[r2SCAN+rVV10] BaF₂(111), ligand transfer F* + BCl3 → Cl* + BFCl2, which hands Cl to a top Ba atom (originally bonded to 7 F), A = 1.48 nm² per surface cell: bond length of the newly formed Cl–Ba bond in the product state = 3.12 Å